Simulation summary

## low-cristobalite SiO2(101) with 4.9 single silanol groups per square nanometre, reaction O-Hf(C5H5)(NMe2)2* + MeOH → O-Hf(C5H5)(NMe2)(OMe)* + HNMe2 (co-reactant's ligand exchange; following O-H* + HfCp(NMe2)3 → O-Hf(C5H5)(NMe2)2* + HNMe2; the grafted Hf is bonded to one O of the surface), 1.63 nm² surface cell
r²SCAN+rVV10 results
remark: the saddle covers only part of the step
transition-state interatomic distance of the Hf–O bond made in the reaction: 4.16 Å
transition-state interatomic distance of the H–O bond made in the reaction: 3.01 Å
transition-state interatomic distance of the H–N bond made in the reaction: 1.25 Å
R(O-H) in the transition-state geometry, shorter of the two bonds broken: 0.97 Å
TS bond length of the longer of the two O–H bonds that are cleaved: 1.25 Å
d(Hf–N) at the TS (bond cleaved): 2.19 Å

## adsorbate-free amorphous HfO2, reaction HfCl4 → HfCl3* + Cl*, 1.19 nm² supercell
r²SCAN+rVV10 results
remark: an unconfirmed saddle; one patch of a glass that a learned potential made; other bonds change too
dTS(Hf–O) of the bond formed in the reaction: 2.01 Å
dTS(Cl–Hf) of the bond formed in the reaction: 2.98 Å
dTS(Hf–Cl) of the bond cleaved in the reaction: 2.58 Å
lower bound for the imaginary normal-mode frequency of the first-order saddle point: 15 cm^-1